Compound  Symmetry  Case  Method  Remark  Result  experimental value
tetragonal Fe2Co3Ag3  P4mm  +0.75% axial strain in the [001] direction  PBE  -  magnetic moment per atom 1.28 μB per atom  -
cubic Pr2Pd9Ni12Ge6  Fm-3m  -  PBE  -  lattice parameter a 12.02 Å  -
tetragonal ordered Sc0.5In0.5N  P-4m2  -  PET-OMat-S+D3(BJ) (machine-learned potential)  -  volume 15.0 Å³/atom  -
Ge3Si  P3m1  -  MACE-MPA-0 (machine-learned potential)  without LO-TO splitting  highest phonon wavenumber at q = 0 (without LO–TO splitting) 340 cm-1  -
double perovskite Cs2NaLaCl6  -  -  GW (G₀W₀@PBE)  -  calculated bandgap 7.75 eV  -
rhombohedral ordered InTe0.5S0.5  R-3m  -  PBEsol+D3(BJ)  -  electronic density of states near the Fermi level (within about 0.2 eV) 0.516 states/eV per atom; average Fermi velocity 6.901 10⁵ m/s  -
In3P2Sb  P3m1  -  PBEsol  -  K_0 55 GPa  -
orthorhombic Hg4PTe2Br  Pmm2  -  PBE  -  volume 35.0 Å³/atom  -
orthorhombic ordered Zn0.5Hg0.5Se0.25Te0.75  Pmm2  -  SevenNet-0 (machine-learned potential)  -  volume 31.5 Å³/atom  -
orthorhombic TiVSi2  Pmmm  +2.4% shear, axes [100] and [010]  r2SCAN  -  electronic density of states near the Fermi level (within about 0.2 eV) 0.641 states/eV per atom; average Fermi velocity 4.145 10⁵ m/s; E(ε) − E(0) 4.201 meV per atom; shear component of the stress tensor 4.179 GPa  -
trigonal Ge6O  P-31c  -  r2SCAN  doubtful: it includes the strain energy of another functional's geometry  enthalpy of formation 0.31 eV per atom  -
Al3B5As8  Pm  at 3 GPa  PBE+D3(BJ)  -  volume 15.6 Å³/atom  -
monoclinic GeSi2N4  P21/m  +2.4% axial strain in the [001] direction  RPBE  -  calculated minimum direct energy gap 3.402 eV  -
trigonal ordered Ge0.375Si0.625  P3m1  -  GW (G₀W₀@PBE)  -  calculated minimum direct energy gap 1.162 eV  -
rutile SnO2  -  -  CHGNet 0.3.0 (machine-learned potential)  without LO-TO splitting  highest phonon wavenumber at q = 0 (without LO–TO splitting) 662 cm-1  highest zone-centre phonon = 777 cm⁻¹ (rutile, single crystal, B2g mode)
hexagonal W2MoC3  P-6m2  -1% axial strain in the [11-20] direction  r2SCAN  -  electronic density of states near the Fermi level (within about 0.2 eV) 0.159 states/eV per atom; E(ε) − E(0) 2.064 meV per atom; uniaxial tensile stress (negative in compression) -6.340 GPa  -